DFT results

- aqueous cleavage of the Si-H bond of Si(OSiH3)3-H (a cluster model of silicon's native oxide) by water (helped by ethylenediamine), 3 further explicit waters, etchant at 1 mol/L, associative path: ωB97M-V/C-PCM//B3LYP-D4 (remark: this method missed its lab check) Gibbs free energy of association of the separated reactants into the reactant complex at 25 °C 33.1 kJ/mol, ΔG at 25 °C from the separated reactants to the first transition state (Si–O bond formation with hydrogen transfer) 57.9 kJ/mol, ΔG of the adduct intermediate with respect to the separate reactants at 25 °C 31.4 kJ/mol, Gibbs free energy of TS2 (Si–H cleavage and 2 H transfers) relative to the separated reactants at 25 °C 66.0 kJ/mol, relative free energy of the product complex (PC) at 25 °C, with the sum of the isolated reactants set to zero -75.3 kJ/mol
- isolated neutral Nb–Tl atom pair, lowest electronic state found, relative to the separate atoms: scalar-relativistic LDA (remark: not checked against measurements; lacks spin-orbit coupling, which matters here) energy relative to the separated atoms at R = 1.8 Å 9.144 eV, energy relative to the separated atoms at R = 2 Å 2.829 eV, energy relative to the separated atoms at R = 2.2 Å -0.415 eV, energy relative to the separated atoms at R = 2.4 Å -1.835 eV, energy relative to the separated atoms at R = 2.6 Å -2.341 eV
- alpha-quartz SiO2 (P3221), vacancy of O, charge +2: r2SCAN (remark: such values missed their lab check) initial-state O 1s core-level binding energy shift relative to the pristine crystal for an atom 4.1 Å from the defect center 1.69 eV, initial-state O 1s core-level binding energy shift relative to the pristine crystal for an atom 4.4 Å from the defect center 2.64 eV
- reaction TiCpCl3* → TiCl3* + (Cp)* on Si-terminated C54-TiSi2(111) precovered with 8.8 Cl per nm², 1.36 nm² cell: harmonic transition-state theory on r²SCAN+rVV10//rev-vdW-DF2 (remark: the same calculation in rev-vdW-DF2 missed its lab check on clean surfaces' barriers; the surface itself rearranges; the layer rearranges into a lower form than its reference; counts from the reactant's rearranged layer; the top may be too high, as its layer is in a higher form than the reactant's; the search may have missed a lower arrangement of the layer; may include a further rebuilding of the surface; a lower path may have been missed; only an estimate, as no saddle converged; may be too fast, as any rise to the separated fragments isn't counted) log10 k_f(200 °C) in s⁻¹ -29.2, log10 k_f(300 °C) in s⁻¹ -21.7, log10 k_f(400 °C) in s⁻¹ -16.4